DFT results

Calculations on Br on the S site (site 2 of 7) in Ta₃WS₇Se (Cm) (1 in 21) with r2SCAN+D3(BJ) yield an energy of substitution of -0.1 eV.